Calculated properties

B1WC gives Ge substituting for B in H4CuBO4Cl (P4/n) (1 in 4) a theoretical largest E_g near the Fermi energy of 1.909 eV, a theoretical energy of the lowest unoccupied state relative to the highest occupied state of 0.000 eV, a net spin magnetic moment per cell of 3 μ_B and a largest local magnetic moment (spin contribution) of 0.585 μ_B.